According to r2SCAN+rVV10, α-GeTe (R3m) has a percent change of axes for 1 percent of volume (a) of 0.17 and a percent change of axes for 1 percent of volume (c) of 0.66. At the r2SCAN level, tetragonal AgGaS2 shows a percent change of axes for 1 percent of volume (a) of 0.28 and a percent change of axes for 1 percent of volume (c) of 0.44. At the r2SCAN+U level, BaNd2NiO5 (Immm) shows a percent change of axes for 1 percent of volume (a) of 0.30, a percent change of axes for 1 percent of volume (b) of 0.38 and a percent change of axes for 1 percent of volume (c) of 0.32. According to r2SCAN+rVV10, Eu4As2O (I4/mmm) has a percent change of axes for 1 percent of volume (a) of 0.32 and a percent change of axes for 1 percent of volume (c) of 0.36. According to r2SCAN+U+rVV10, VOCl (Pmmn) has a percent change of axes for 1 percent of volume (a) of 0.09, a percent change of axes for 1 percent of volume (b) of 0.06 and a percent change of axes for 1 percent of volume (c) of 0.84. At the r2SCAN+rVV10 level, CdAlSbS (R3m) shows a percent change of axes for 1 percent of volume (a) of 0.35 and a percent change of axes for 1 percent of volume (c) of 0.30. At the r2SCAN+rVV10 level, LiTi3S6 (P-3m1) shows a percent change of axes for 1 percent of volume (a) of 0.18 and a percent change of axes for 1 percent of volume (c) of 0.64. At the r2SCAN level, Cu2Al2SeS3 (C2) shows a percent change of axes for 1 percent of volume (a) of 0.31, a percent change of axes for 1 percent of volume (b) of 0.35 and a percent change of axes for 1 percent of volume (c) of 0.36. According to r2SCAN, PrRu2P2 (I4/mmm) has a percent change of axes for 1 percent of volume (a) of 0.11 and a percent change of axes for 1 percent of volume (c) of 0.78. According to r2SCAN+rVV10, Nb3Te2 (I4/mmm) has a percent change of axes for 1 percent of volume (a) of 0.12 and a percent change of axes for 1 percent of volume (c) of 0.75. At the r2SCAN level, GdCo3B2 (P6/mmm) shows a percent change of axes for 1 percent of volume (a) of 0.32 and a percent change of axes for 1 percent of volume (c) of 0.37. At the r2SCAN level, GdFe4B (P6/mmm) shows a percent change of axes for 1 percent of volume (a) of 0.35 and a percent change of axes for 1 percent of volume (c) of 0.30. According to r2SCAN, YIrAl (Pnma) has a percent change of axes for 1 percent of volume (a) of 0.37, a percent change of axes for 1 percent of volume (b) of 0.28 and a percent change of axes for 1 percent of volume (c) of 0.34. According to r2SCAN+U, Nb2VO6 (P42/mnm) has a percent change of axes for 1 percent of volume (a) of 0.37 and a percent change of axes for 1 percent of volume (c) of 0.26. According to r2SCAN, PdBi (P63/mmc) has a percent change of axes for 1 percent of volume (a) of 0.33 and a percent change of axes for 1 percent of volume (c) of 0.34. At the r2SCAN+rVV10 level, beta-TeO2 shows a percent change of axes for 1 percent of volume (a) of 0.11, a percent change of axes for 1 percent of volume (b) of 0.14 and a percent change of axes for 1 percent of volume (c) of 0.76. At the r2SCAN level, LaCoAl4 (Pmma) shows a percent change of axes for 1 percent of volume (a) of 0.34, a percent change of axes for 1 percent of volume (b) of 0.23 and a percent change of axes for 1 percent of volume (c) of 0.43. According to r2SCAN, TaP (I41md) has a percent change of axes for 1 percent of volume (a) of 0.28 and a percent change of axes for 1 percent of volume (c) of 0.44. At the r2SCAN+rVV10 level, MgCdTe2 (R3m) shows a percent change of axes for 1 percent of volume (a) of 0.33 and a percent change of axes for 1 percent of volume (c) of 0.34. At the r2SCAN+rVV10 level, C2H6KN4O4P (Fdd2) shows a percent change of axes for 1 percent of volume (a) of 0.24, a percent change of axes for 1 percent of volume (b) of 0.24 and a percent change of axes for 1 percent of volume (c) of 0.52. According to r2SCAN+U, Ni2P2O7 (C2/m) has a percent change of axes for 1 percent of volume (a) of 0.37, a percent change of axes for 1 percent of volume (b) of 0.39 and a percent change of axes for 1 percent of volume (c) of 0.30. At the r2SCAN+rVV10 level, Bi2GeTe4 (R-3m) shows a percent change of axes for 1 percent of volume (a) of 0.20 and a percent change of axes for 1 percent of volume (c) of 0.60. According to r2SCAN, Y5ScN6 (C2/m) has a percent change of axes for 1 percent of volume (a) of 0.33, a percent change of axes for 1 percent of volume (b) of 0.34 and a percent change of axes for 1 percent of volume (c) of 0.33. According to r2SCAN, Y2Co3Al9 (Cmcm) has a percent change of axes for 1 percent of volume (a) of 0.31, a percent change of axes for 1 percent of volume (b) of 0.27 and a percent change of axes for 1 percent of volume (c) of 0.42. At the r2SCAN+rVV10 level, monoclinic TaS3 shows a percent change of axes for 1 percent of volume (a) of 0.52, a percent change of axes for 1 percent of volume (b) of 0.10 and a percent change of axes for 1 percent of volume (c) of 0.47. At the r2SCAN level, LaRh3Ga2 (P6/mmm) shows a percent change of axes for 1 percent of volume (a) of 0.39 and a percent change of axes for 1 percent of volume (c) of 0.22. According to r2SCAN+rVV10, Ba2MnS3 (Pnma) has a percent change of axes for 1 percent of volume (a) of 0.38, a percent change of axes for 1 percent of volume (b) of 0.28 and a percent change of axes for 1 percent of volume (c) of 0.34. According to r2SCAN+U, Sr4FeNbO8 (Cmmm) has a percent change of axes for 1 percent of volume (a) of 0.35, a percent change of axes for 1 percent of volume (b) of 0.29 and a percent change of axes for 1 percent of volume (c) of 0.36. According to r2SCAN, Ag2CdSiS4 (Pmn21) has a percent change of axes for 1 percent of volume (a) of 0.44, a percent change of axes for 1 percent of volume (b) of 0.31 and a percent change of axes for 1 percent of volume (c) of 0.25. According to r2SCAN, thortveitite-type Ca2As2O7 (C2/m) has a percent change of axes for 1 percent of volume (a) of 0.26, a percent change of axes for 1 percent of volume (b) of 0.46 and a percent change of axes for 1 percent of volume (c) of 0.32. At the r2SCAN+U level, MgSnVF6 (P-31c) shows a percent change of axes for 1 percent of volume (a) of 0.16 and a percent change of axes for 1 percent of volume (c) of 0.69. At the r2SCAN level, Zr2Ga3 (Fdd2) shows a percent change of axes for 1 percent of volume (a) of 0.33, a percent change of axes for 1 percent of volume (b) of 0.31 and a percent change of axes for 1 percent of volume (c) of 0.35.